According to r2SCAN, Te on a lattice site adjacent to Bi on a lattice site in diamond cubic elemental silicon (Fd$\bar{3}$m, cubic) (in the q = +1 charge state) (remark: such values missed their lab check; one k-point can split like atoms by about 0.3 eV; the frozen core may make Si's shifts 10 to 20% too large) has an initial-state Si 2p BE shift vs. the perfect crystal (avg. of 3 atoms, 2.8 Å from defect center) of 0.85 eV, an initial-state Si 2p BE shift vs. pristine bulk (one atom, 3.7 Å from defect center) of 0.28 eV, an initial-state Si 2p BE shift vs. the perfect crystal (avg. of 2 atoms, 3.8 Å from defect center) of 0.26 eV, an initial-state Si 2p BE shift vs. the perfect crystal (avg. of 5 atoms, 3.9 Å from defect center) of 0.40 eV, an initial-state Si 2p BE shift vs. the perfect crystal (avg. of 3 atoms, 4.3 Å from defect center) of 0.33 eV and an initial-state Si 2p BE shift vs. the perfect crystal (avg. of 2 atoms, 4.4 Å from defect center) of 0.26 eV. According to PBEsol on HSE06 geometries, a Sr dopant on a Hf site adjacent to a F dopant on an O site in m-hafnium dioxide (charge 0, spin 1/2, on the O site with 3 Hf at a mean 2.08 Å, about C1 symmetry, nucleus: F with 2 Hf at 2.07 to 2.20 Å and 1 Sr at 2.30 Å, part of the defect, 3.09 Å from the atom with the most spin) (remark: this charge is never the stable one) has a N↑ − N↓ in the atom's Voronoi cell of 0.000 electrons. According to PBEsol ΔSCF on r²SCAN+rVV10 geometries, a C atom (bonded to 3 H and O) of intact adsorbed MeOH on (111)-oriented bixbyite In$_{2}$O$_{3}$ with a bare surface (0.56 nm⁻² coverage) (remark: not checked against measurements) has a C 1s binding energy shift relative to C bonded to 3 H and O in gas-phase methanol of -0.61 eV. According to rev-vdW-DF2//r²SCAN+rVV10, the reaction O-H* + SiH3(NiPr2) → O-SiH3* + HNiPr2 (first ligand exchange) on hydroxylated β-Ga$_{2}$O$_{3}$(010) (5.8 terminal OH nm⁻², 5.8 bridging OH nm⁻²) (calculated in a cell of 1.37 square nanometers) (remark: not checked against measurements; other bonds change too) has an E$_{rxn}$ (non-interacting reactants to non-interacting products) of -0.59 eV, a reaction energy from isolated reactants to adsorbed products (before desorption) of -1.04 eV and a ΔE for desorption of the volatile product of 0.46 eV. At the harmonic transition-state theory on r²SCAN+rVV10//rev-vdW-DF2 level, the reaction NH3* + I* → NH2* + HI* on Al-terminated D023-ZrAl3(110) (remark: the same calculation in rev-vdW-DF2 missed its lab check on barriers) shows a log10 of the forward rate constant in s⁻¹ at 200 °C, per site at unit coverages of -8.6, a log10 of the forward rate constant in s⁻¹ at 300 °C, per site at unit coverages of -5.0, a log10 of the forward rate constant in s⁻¹ at 400 °C, per site at unit coverages of -2.5 and a lg(k$_{rev}$/s⁻¹) at 300 °C, site-normalised, unit coverages of 4.0. At the PW6B95-D3(BJ)//ωB97X-D3(BJ) level, the abstraction reaction NH$_{2}$ + Ir(Me-amd)(CO)$_{2}$ → NH$_{3}$ + Ir(CH$_{3}$NC(CH$_{3}$)NCH$_{2}$)(CO)$_{2}$ (gas phase) (Me-amd: N,N'-dimethylacetamidinate) (remark: the same calculation in ωB97M-V missed its lab check on activation energies) shows a Δ‡H at 298 K (doublet PES, referenced to separated reactants) of -23.4 kJ mol⁻¹. At the r²SCAN+rVV10 level, the etch step (*O)3Si(OH) + HF(g) + H2O(g) → (*O)2SiF(OH) + *OH + H2O(g) (HF breaking the Si-O back bond, with H2O as the proton's relay) on OH-terminated a-SiO$_{2}$, 4.1 OH/nm² (Si site with initial Si–O bond lengths of 1.60, 1.63, 1.64 and 1.64 Å, cell area 1.45 nm²) (remark: not checked against measurements; one patch of a glass that a learned potential made; one site of one small amorphous model; the surface is metastable, as it has a lower form) shows a total co-adsorption energy of the two molecules in the initial state, negative for binding of -1.45 eV, an energy of the separated products relative to the separated reactants of 0.01 eV, a ΔE$_{rxn}$ (separated reactants → separated products, most favourable site found) of -1.68 eV and a reaction energy from the separated reactants to the adsorbed products, before desorption of -0.72 eV. At the optB88-vdW//rev-vdW-DF2 level, CH_ad on the Si termination of tetragonal WSi$_{2}$(112) already bearing Cl adatoms at an areal density of 4.8 nm⁻² (1.24 nm² of surface per periodic cell) (remark: the same calculation in rev-vdW-DF2 missed its lab check on clean surfaces) shows a formation energy w.r.t. CH$_{4}$(g) + H$_{2}$(g) of 0.77 eV.